Simulation summary

We ran r²SCAN on a defect pair of Ba substituting for Hf and Sn substituting for Hf in monoclinic HfO2 (lowest formation energy configuration for each q) (remark: not checked against measurements) and found that its V_rel (q = -1, E_F = VBM) is 20.1 Å^3 and its relaxation volume in charge state -1 with the Fermi level at the conduction band minimum is 19.3 Å^3.

We ran HSE on C on O's site next to F on O's site in alpha-Al2O3 (R-3c) (in its lowest form at each charge) (remark: the spin is unsure; not checked against measurements) and found that its V_rel (q = +1, E_F = VBM) is 7.0 Å^3 and its relaxation volume in charge state +1 with the Fermi level at the conduction band minimum is 15.2 Å^3.